| crystal | space group | theory | density [g/cm³] | cohesive energy [eV/atom] | states at Fermi level [per eV per atom] | experimental value |
|---|---|---|---|---|---|---|
| HfN | P6₃/mmc | DFT (r2SCAN) | 13.75 | 7.49 | 0.099 | HfN (Fm-3m): density = 13.8 g/cm³; HfN (NaCl type, Fm-3m): cohesive energy = 7.99 eV per atom |